Simulation summary

Q: What does the study of a defect in HSE06 (on r²SCAN+rVV10's structures) give for Se_{As} in YSiAs₂F₁₃ (P1)?
A: The HSE06 donor transition level of the dopant below the conduction-band minimum is 4.07 eV, the EA − E_VBM of the defect (HSE06) is 3.68 eV and the HSE06 trap depth of the deepest defect level, relative to the nearest band edge is 3.35 eV.

Q: What does the study of a defect in HSE06 (on r²SCAN+rVV10's structures) give for F_{O} in calcium ferrite-type NaScTiO₄?
A: The HSE06 donor transition level of the dopant below the conduction-band minimum is 0.52 eV.